DFT results

We ran HSEsol+SOC on the (100) surface of TaPt2Ni in Pmmn (4.4 Å film) and found that its density of states within about 0.2 eV of the Fermi energy is 0.572 states/eV per atom.

When a (001)-oriented Fe4B3 surface in C2/c, no. 15 (11.1 Å film) is calculated with GGA-PBEsol, the density of states within about 0.2 eV of the Fermi energy is 0.676 states/eV per atom, the spin polarization P close to the Fermi level is -41.06 % and the maximum local spin moment is 2.186 Bohr magnetons.

When the (010) surface of Pd6AuSb2 in C2/m (8.3 Å film) is calculated with r²SCAN, the density of states within about 0.2 eV of the Fermi energy is 0.470 states/eV per atom.

We ran HISS on Pt2Nb in Immm, no. 71 and found that its density of states within about 0.2 eV of the Fermi energy is 0.406 states/eV per atom and its average electron speed at the Fermi level is 8.009 10⁵ m/s.

When CuYbAs2 in P4/nmm, no. 129 is calculated with BLYP, the density of states within about 0.2 eV of the Fermi energy is 0.266 states/eV per atom.

We ran GGA-PBEsol on the (10-11) facet of GeSb2Te4 (GST124) in R-3m, no. 166 (3.7 Å film) and found that its density of states within about 0.2 eV of the Fermi energy is 0.577 states/eV per atom.

We ran GGA-PBEsol on a film, in (100) orientation, of TiZrAs (about 8 Å thick, with V for the outermost Ti) and found that its density of states within about 0.2 eV of the Fermi energy is 0.884 states/eV per atom, its spin polarization P close to the Fermi level is -8.16 % and its maximum local spin moment is 1.603 Bohr magnetons.

We ran r²SCAN on a (101)-oriented ordered NbW0.8Mo0.2 surface in P4/mmm, no. 123 (9.4 Å film) and found that its density of states within about 0.2 eV of the Fermi energy is 0.847 states/eV per atom.

We ran BLYP on Ag5Pt3 in P4/mmm, no. 123 and found that its density of states within about 0.2 eV of the Fermi energy is 0.742 states/eV per atom.

We ran GGA-PBEsol on the (010) surface of Ta3TiC3Si in Cm (6.1 Å film) and found that its density of states within about 0.2 eV of the Fermi energy is 0.280 states/eV per atom.

We ran r²SCAN on a (10-10)-oriented Al2MoTi3 surface in P-3m1, no. 164 (15.4 Å film) and found that its density of states within about 0.2 eV of the Fermi energy is 0.587 states/eV per atom.

We ran N12 on a (101)-oriented Ir5MoTi4 surface in P4/mmm, no. 123 (8.5 Å film) and found that its density of states within about 0.2 eV of the Fermi energy is 0.986 states/eV per atom.

We ran r2SCAN+D3(BJ) on the (010) surface of TiRu3P2 in Pmc21 (20.4 Å film) (remark: doubtful: the average over energy may be far from the value at the Fermi level itself, and can even change the other way) and found that its density of states within about 0.2 eV of the Fermi energy is 0.363 states/eV per atom.

When a (11-20)-oriented ordered Ca2AgIn0.5Ga0.5 surface in R-3m, no. 166 (10.4 Å film) is calculated with r2SCAN+SOC, the density of states within about 0.2 eV of the Fermi energy is 0.673 states/eV per atom.

When the (100) surface of CaAuInGa in C2/m (10.4 Å film) is calculated with GGA-PBEsol (remark: doubtful), the density of states within about 0.2 eV of the Fermi energy is 0.380 states/eV per atom.

We ran GGA-PBEsol on a (110)-oriented Al4Ir5W surface in P4/mmm, no. 123 (4.1 Å film) and found that its density of states within about 0.2 eV of the Fermi energy is 0.818 states/eV per atom.

When EuRbS2 in R-3m, no. 166 is calculated with TM, the density of states within about 0.2 eV of the Fermi energy is 0.895 states/eV per atom, the average electron speed at the Fermi level is 1.329 10⁵ m/s, the spin polarization P close to the Fermi level is 99.99 % and the maximum local spin moment is 6.112 Bohr magnetons.

We ran r²SCAN on the (100) surface of ScNiC2 in P4/nmm (10.0 Å film) and found that its density of states within about 0.2 eV of the Fermi energy is 0.454 states/eV per atom.

We ran r2SCAN+SOC on a (001)-oriented Al2AuZr surface in Cmcm, no. 63 (13.4 Å film) and found that its density of states within about 0.2 eV of the Fermi energy is 0.638 states/eV per atom.

When a film, in (10-10) orientation, of In2La6Sb (about 8 Å thick (on the ordered crystal's own axes)) is calculated with GGA-PBEsol, the density of states within about 0.2 eV of the Fermi energy is 1.728 states/eV per atom.

When the (100) surface of Ti5WZn2 in I4/mmm (11.3 Å film) is calculated with GGA-PBEsol, the density of states within about 0.2 eV of the Fermi energy is 1.435 states/eV per atom.

We ran HSE on the (10-10) surface of Sr2Pt3Zn6 in P-62m (13.3 Å film) and found that its density of states within about 0.2 eV of the Fermi energy is 0.359 states/eV per atom.

We ran GGA-PBEsol on a (110)-oriented Heusler InAu2Y surface (4.9 Å film) (remark: doubtful) and found that its density of states within about 0.2 eV of the Fermi energy is 0.601 states/eV per atom.

When a film, in (100) orientation, of SnPd2Pt2 (about 9 Å thick ({100} on the underlying tetragonal axes), with Ni for the outermost Pd) is calculated with vdW-DF-C09, the density of states within about 0.2 eV of the Fermi energy is 0.968 states/eV per atom, the spin polarization P close to the Fermi level is -31.59 % and the maximum local spin moment is 0.500 Bohr magnetons.